Si(100)-(2×1), with one OH and one H on each dimer, and every OH on the same side of the row, reaction Si-H* + MoCl5 → Si-Cl* + MoHCl4 at a full inhibitor layer of (dimethylamino)trimethylsilane (bound by SiMe3(NMe2) + H* → SiC3H9* + C2H7N; 3.4 per nm²), less one molecule per cell,, 1.18 nm² cell
functional: optB88-vdW//r2SCAN+rVV10
remark: not checked against measurements; an unconfirmed saddle
ETS − E(separated reactants): 0.21 eV
inhibitor-induced shift in transition-state energy (inhibited minus uninhibited surface, each at its best site): 0.63 eV

hydroxylated monoclinic ZrO2(-111), with 4.5 bridging OH per nm², carrying the product of O-H* + Ru(PhEt)(Et-chd) → O-Ru(PhEt)(Et-chd·H)*, reaction Ru(PhEt)(Et-chd·H)* + H2 → Ru(Et-chd·H)(H2)* + PhEt (with further changes of bonds, with the co-reactant's H-H bond parted), 1.33 nm² supercell
functional: r2SCAN+rVV10
remark: other bonds change too
d_Ru-H (new bond, product state): 1.57 Å

bare (0001) face of ruthenium, reaction HfCl4 → HfCl3* + Cl* at a full inhibitor layer of (dimethylamino)dimethyl(3,3,3-trifluoropropyl)silane (bound by SiMe2(C2H4CF3)(NMe2) → SiC7H15NF3* + ½ H2; 1.9 per nm²), less one molecule per cell,, 1.57 nm² supercell
functional: r2SCAN+rVV10
remark: an unconfirmed saddle; the inhibitors move aside, over an unknown barrier
transition-state Hf–Cl distance (reacting atoms): 4.08 Å
transition-state Hf–Ru distance (reacting atoms): 2.51 Å
transition-state Cl–Ru distance (reacting atoms): 2.44 Å

bare (111) face of copper, RuO4 adsorbed on a full inhibitor layer of octylphosphonic acid (bound by OctPO3H2 → PC8H18O3* + ½ H2; 5.4 per nm²), 1.48 nm² supercell
functional: transition-state theory on rev-vdW-DF2//r2SCAN+rVV10
remark: not checked against measurements; with estimated vibrations
log10 of the first-order rate constant for molecular desorption in s⁻¹ at 150 °C: 12.9

a-Si₃N₄ surface bearing 4.3 NH₂ groups and 4.3 NH groups per nm², HfCl4 adsorbed on a full inhibitor layer of phenol (bound by phenol → C6H5O* + H*; 1.7 per nm²), 1.16 nm² supercell
functional: optB88-vdW//r2SCAN+rVV10
remark: not checked against measurements; one patch of a glass that a learned potential made; the slab has a lower form
molecular ΔE_ads (negative for binding): -1.95 eV

a-MoO₃ with 4.1 OH/nm² (Mo native oxide model), tricarbonyl(trimethylenemethane)ruthenium adsorbed on a full inhibitor layer of pyridine (bound by pyridine → C5H4N* + H*; 2.0 per nm²), less one molecule per cell,, 1.46 nm² supercell
functional: transition-state theory on optB88-vdW//r2SCAN+rVV10
remark: not checked against measurements; one patch of a glass that a learned potential made; with estimated vibrations
Arrhenius desorption activation energy of the intact molecule at 250 °C: 0.81 eV
log10 of the first-order rate constant for molecular desorption in s⁻¹ at 150 °C: 7.9
log10 of the first-order rate constant for molecular desorption in s⁻¹ at 250 °C: 9.8
log10 of the first-order rate constant for molecular desorption in s⁻¹ at 350 °C: 11.0

amorphous HfO2 with 6.7 OH per nm², reaction [C8H17O3P]H* + Hf(NMe2)4 → [C8H17O3P]Hf(NMe2)3* + HNMe2 (Hf(NMe2)4 = tetrakis(dimethylamido)hafnium) at a full inhibitor layer of octylphosphonic acid (bound by OctPO3H2 + OH* → PC8H17O3* + H* + H2O; 5.0 per nm²), less one molecule per cell,, 1.19 nm² cell, gas at 10 Pa
functional: transition-state theory on ωB97M-V//r2SCAN+rVV10
remark: not checked against measurements; from a constrained structure, not a true saddle; one patch of a glass that a learned potential made; the final products' energy is unknown; the reference layer relaxed to a lower form; with estimated vibrations
log10 of the net turnover frequency in s⁻¹ at 150 °C, neglecting competing reactions: -48.8
log10 of the net turnover frequency in s⁻¹ at 250 °C, neglecting competing reactions: -40.9
log10 of the net turnover frequency in s⁻¹ at 350 °C, neglecting competing reactions: -35.6

bare Mo(110), reaction MoCl5 → MoCl4* + Cl* at a full inhibitor layer of benzoic acid (bound by PhCOOH → C7H5O2* + ½ H2; 2.0 per nm²), 1.54 nm² cell, gas at 10 Pa
functional: transition-state theory on rev-vdW-DF2//r2SCAN+rVV10
remark: not checked against measurements; the product can fall back, so it assumes a further step that takes 1 s; with estimated vibrations
log10 of the net turnover frequency in s⁻¹ at 250 °C, neglecting competing reactions: -5.0
log10 of the net turnover frequency in s⁻¹ at 400 °C, neglecting competing reactions: -4.4
log10 of the net turnover frequency in s⁻¹ at 550 °C, neglecting competing reactions: -6.1

α-cristobalite SiO2(101) with 4.9 OCH3 per nm², reaction OMe* + MoOCl4 → MoOCl4(OMe)* (bound by one of its O in the place of that OMe), 1.63 nm² cell, gas at 10 Pa
functional: transition-state theory on ωB97M-V//r2SCAN+rVV10
remark: r2SCAN+rVV10 missed its lab check on sticking probabilities; an unconfirmed saddle; with estimated vibrations
activation energy for reaction out of the adsorbed state from the Arrhenius equation at 250 °C: 1.49 eV
log10[k(250 °C)/s⁻¹] for the adsorbed precursor state reacting: -2.5
log10 of the rate constant of the reverse reaction in s⁻¹ at 250 °C: 4.4
log10 of the forward turnover frequency in s⁻¹ at 250 °C, neglecting the reverse reaction: -9.0

clean (100)-oriented TiN surface, reaction [C4H9S]* + TiBr4 → Br* + [C4H9S]TiBr3 at a full inhibitor layer of butanethiol (bound by BuSH → C4H9S* + ½ H2; 5.6 per nm²), less one molecule per cell,, 1.78 nm² supercell
functional: optB88-vdW//r2SCAN+rVV10
remark: not checked against measurements; other bonds change too; the reference layer relaxed to a lower form
overall energy change of reaction from isolated reactants to isolated products: 1.01 eV

amorphous Al2O3 with 7.2 OH per nm², reaction [C6H5O3P]H* + MoCl5 → [C6H5O3P]MoCl4* + HCl at a full inhibitor layer of phenylphosphonic acid (bound by PhPO3H2 + OH* → PC6H6O3* + H2O; 3.6 per nm²), less one molecule per cell,, 1.11 nm² cell
functional: r2SCAN+rVV10
remark: an unconfirmed saddle; one patch of a glass that a learned potential made; the reference layer relaxed to a lower form; the slab has a lower form
Bader net atomic charge of the reacting O at the saddle point: -1.40 e
Bader net atomic charge of the reacting H at the saddle point: 0.51 e
Bader net atomic charge of the reacting Mo at the saddle point: 2.16 e
Bader net atomic charge of the reacting Cl at the saddle point: -0.44 e

bare W(110), tetrakis(dimethylamido)zirconium adsorbed on a full inhibitor layer of aniline (bound by aniline → C6H6N* + ½ H2; 2.7 per nm²), less one molecule per cell,, 1.48 nm² cell
functional: optB88-vdW//r2SCAN+rVV10
remark: not checked against measurements; its electronic state is in doubt
molecular ΔE_ads (negative for binding): -1.13 eV

Ru(0001) surface covered by disordered RuO₂ with 3.8 OH/nm² (Ru native-oxide model), reaction [C6H5N]H* + Ru(EtCp)2 → [C6H5N]Ru(EtCp)* + EtCpH (Ru(EtCp)2 = bis(ethylcyclopentadienyl)ruthenium) at a full inhibitor layer of aniline (bound by aniline + OH* → C6H6N* + H2O; 3.8 per nm²), less one molecule per cell,, 1.57 nm² supercell
functional: r2SCAN+rVV10
remark: one patch of a glass that a learned potential made
Bader net atomic charge of the reacting N at the saddle point: -1.06 e
Bader net atomic charge of the reacting H at the saddle point: 0.27 e
Bader net atomic charge of the reacting Ru at the saddle point: 0.98 e
Bader net atomic charge of the reacting C at the saddle point: -0.24 e

hydroxylated hexagonal La₂O₃(0001) slab with a surface OH concentration of 10.0 nm⁻², reaction HfCl4 → HfCl3* + Cl* at a full inhibitor layer of butanethiol (bound by BuSH + OH* → C4H9S* + H2O; 5.8 per nm²), A = 1.20 nm², P = 10 Pa
functional: transition-state theory on HSE06-D3(BJ)//r2SCAN+rVV10
remark: not checked against measurements; an unconfirmed saddle; includes a rearrangement of the surface; other bonds change too; the inhibitors move aside, over an unknown barrier; the product can fall back, so it assumes a further step that takes 1 s; the slab has a lower form; the surface has many forms, and lower ones may exist; with estimated vibrations
log10 of the net turnover frequency in s⁻¹ at 150 °C, neglecting competing reactions: -24.8
log10 of the net turnover frequency in s⁻¹ at 250 °C, neglecting competing reactions: -22.7
log10 of the net turnover frequency in s⁻¹ at 350 °C, neglecting competing reactions: -21.3

amorphous WO3 with 4.1 OH per nm² (a model of tungsten's native oxide), carrying the product of O-H* + Mo(cht)(CO)3 → O-Mo(CO)3(cht·H)*, reaction Mo(CO)3(cht·H)* + H2 → Mo(CO)2(cht·H)(H2)* + CO, A = 1.46 nm², P = 10 Pa
functional: transition-state theory on HSE06-D3(BJ)//r2SCAN+rVV10
remark: not checked against measurements; one patch of a glass that a learned potential made; the precursor's own reaction is doubtful; with estimated vibrations
log10 of the net turnover frequency in s⁻¹ at 150 °C, neglecting competing reactions: -11.4
log10 of the net turnover frequency in s⁻¹ at 250 °C, neglecting competing reactions: -8.4
log10 of the net turnover frequency in s⁻¹ at 350 °C, neglecting competing reactions: -6.3
log10 of the net turnover frequency in s⁻¹ at 450 °C, neglecting competing reactions: -4.8

bare β-Mo2N(001), reaction SiMe3(NMe2) → C5H14NSi* + H* (by C-H scission, on the surface's metal atoms; SiMe3(NMe2) = (dimethylamino)trimethylsilane), 1.44 nm² cell, gas at 10 Pa
functional: transition-state theory on optB88-vdW//r2SCAN+rVV10
remark: r2SCAN+rVV10 missed its lab check on sticking probabilities; assumes that the H is carried off; its electronic state is in doubt; r2SCAN+rVV10's magnetism here may be an artefact; the slab has a lower form
log10 of the net turnover frequency in s⁻¹ at 150 °C, neglecting competing reactions: 4.4
log10 of the net turnover frequency in s⁻¹ at 250 °C, neglecting competing reactions: 4.3
log10 of the net turnover frequency in s⁻¹ at 350 °C, neglecting competing reactions: 3.9
log10 of the net turnover frequency in s⁻¹ at 450 °C, neglecting competing reactions: 3.1

bare (111) face of rhodium, HfCl4 adsorbed on a full inhibitor layer of (dimethylamino)trimethylsilane (bound by SiMe3(NMe2) → SiC5H14N* + ½ H2; 2.0 per nm²), A = 0.99 nm², P = 10 Pa
functional: transition-state theory on rev-vdW-DF2//r2SCAN+rVV10
remark: not checked against measurements; it binds more strongly between the inhibitors; its electronic state is in doubt; r2SCAN+rVV10's magnetism here may be an artefact; with estimated vibrations
log10 of the equilibrium fractional coverage by the intact molecule at 250 °C, ignoring reactions: -7.5